DFT results

Q: What does PBE+rVV10L give for a trigonal dititanium carbide(112̄0) slab (R3̄m, no. 166) (thickness t = 7.6 Å)?
A: The work function is 3.23 eV.

Q: What does r²SCAN give for the (11-20) surface of PdSe (P63/mmc) (3.8 Å film)?
A: The work function is 4.80 eV.

Q: What does PBE give for the (100) surface of Ag2CuAl (I-4m2) (7.7 Å film)?
A: The work function is 4.40 eV.

Task: estimate the RPBE result for an Al₂CaSi₂(112̄0) slab (P3̄m1, no. 164) (thickness t = 6.2 Å).
Answer: work function 4.07 eV

Task: estimate the LDA result for a NiCoTiSi₂(100) slab (I4̄m2, no. 119) (thickness t = 5.4 Å).
Answer: work function 4.71 eV

Q: What does r²SCAN give for a L21 GaZrCo₂(110) slab (thickness t = 4.2 Å) (remark: doubtful)?
A: The work function is 3.86 eV.

Task: estimate the PBEsol result for a RhLaGe₃(100) slab (I4mm, no. 107) (thickness t = 8.8 Å).
Answer: work function 4.13 eV

Task: estimate the PBE result for the (001) surface of orthorhombic MnP (Pnma) (11.7 Å film).
Answer: work function 4.93 eV

Q: What does PBE give for a (100)-oriented surface of tantalum monoarsenide (TaAs) (I4₁md, no. 109) (thickness t = 5.2 Å)?
A: The work function is 4.65 eV.

Q: What does PW91 give for neutral antisite selenium on the arsenic sublattice (6-fold site) in a sheet of diarsenic triselenide (As₂Se₃) (supercell size: 30 atoms)?
A: The work function is 4.20 eV.

Q: What does r2SCAN+rVV10 give for a Ta₂HfGe₆(001) slab (C222, no. 21) (thickness t = 20.5 Å)?
A: The work function is 4.33 eV.

Q: What does LDA give for a VHfN₂(112̄0) slab (P6̄m2, no. 187) (thickness t = 8.9 Å)?
A: The work function is 2.76 eV.

Q: What does HSEsol give for a (100)-oriented surface of niobium monoarsenide (NbAs) (I4₁md, no. 109) (thickness t = 6.9 Å)?
A: The work function is 4.83 eV.

Task: estimate the PBEsol result for the (001) surface of Zn2Al3 (Immm) (21.2 Å film).
Answer: work function 4.17 eV

Task: estimate the r²SCAN result for a ZrTi₃CrN₅(110) slab (I4mm, no. 107) (thickness t = 6.4 Å).
Answer: work function 2.73 eV

Task: estimate the LDA result for the (100) surface of NbAs2 (C2/m) (8.1 Å film).
Answer: work function 4.82 eV

Q: What does PBEsol give for the (11-20) surface of YAuZn4 (P6/mmm) (4.4 Å film)?
A: The work function is 3.52 eV.

Q: What does RPBE give for a (100) thin film of Pt₂GeSi (approximately 8 Å in thickness, {110}-oriented in the parent tetragonal frame, tantalum in place of the outermost germanium)?
A: The work function is 4.47 eV.

Task: estimate the revPBE result for the (11-20) surface of PdInSn (P3m1) (3.4 Å film).
Answer: work function 4.01 eV

Q: What does r2SCAN+D3(BJ) give for a NbTaHfC₃(010) slab (Imm2, no. 44) (thickness t = 6.7 Å)?
A: The work function is 3.25 eV.

Q: What does r²SCAN give for a (101̄0) thin film of tungsten mononitride (WN) (~8 Å thick)?
A: The work function is 4.36 eV.

Task: estimate the PBEsol result for a TiWC₂(112̄0) slab (P6̄m2, no. 187) (thickness t = 5.4 Å).
Answer: work function 4.41 eV

Q: What does PBEsol give for an Al₄CuRu(101) slab (P4/mmm, no. 123) (thickness t = 10.0 Å)?
A: The work function is 4.33 eV.

Task: estimate the PBEsol result for a freestanding sheet of Hf₂SeSTe₂ (remark: doubtful).
Answer: work function 4.75 eV